compound; space group; functional; calculated E_gap [eV]
Rb4(O2)2Cl; P2/m; DFT-HSE06; 1.8
ScY5La6; Immm; DFT-r2SCAN; 0.0
KNaO2H2; I4/mcm; DFT-r2SCAN; 4.4
ZnBaCl4; Pnna; r²SCAN+rVV10; 5.4
NiKCl3; P6_3/mmc; r²SCAN+U; 3.3
Tl2Ba2PbCu2O8; I4/mmm; DFT-r2SCAN; 0.1
CrSbS2; R-3m; DFT-HSE06; 0.0
Ti2RbBr6; C2/m; r²SCAN+U+rVV10; 0.4
Li3Cr2(PO4)2F2; P-1; DFT-HSE06; 2.7
Tl2CeCl6; P21/c; DFT-HSE06; 2.6
FeLi2SiO4; Pmn2_1; DFT-HSE06; 3.7
CoLaCaO4; I4mm; DFT-HSE06; 2.8